Calculated properties

h-BN in P63/mmc, substitutional beryllium impurity at the boron site next to a substitutional beryllium impurity at the boron site, at the measured lattice, charge +1, spin 3/2, about C1 symmetry, nucleus: N with 2 B at 1.42 to 1.44 Å and 1 Be at 1.57 Å, 2.75 Å from the atom with the most spin by r²SCAN on HSE06 geometries (remark: in a test radical the isotropic part was over 25% off the all-electron value) => isotropic ¹⁴N hfcc 5.54 MHz, ¹⁴N anisotropic hyperfine constant b (A∥ = a + 2b) 4.98 MHz
wurtzite AlN in P63mc, Mg on Al's site next to Mg on Al's site, charge +1, spin 3/2, about C1 symmetry, nucleus: N with 3 Al at 1.90 to 1.93 Å and 1 Mg at 2.12 Å, 3.27 Å from the atom with the most spin by HSE06 => isotropic ¹⁴N hfcc 5.10 MHz, ¹⁴N anisotropic hyperfine constant b (A∥ = a + 2b) 9.69 MHz, C_Q(¹⁴N) 4.83 MHz, nuclear quadrupole coupling asymmetry η 0.02, spin-up minus spin-down electron count in the atom's Voronoi cell 0.614 electrons, l = 0 projected spin population in the atom's PAW sphere 0.014 electrons
hexagonal GaN, substitutional palladium impurity at the gallium site, charge 0, spin 3/2, about C3v symmetry, nucleus: N with 4 Ga at 1.94 to 1.95 Å, 4.92 Å from the atom with the most spin, mean of 3 alike by DD-PBE0 on HSE06 geometries => isotropic ¹⁴N hfcc 0.94 MHz, ¹⁴N anisotropic hyperfine constant b (A∥ = a + 2b) 0.29 MHz, C_Q(¹⁴N) 0.07 MHz, spin-up minus spin-down electron count in the atom's Voronoi cell 0.014 electrons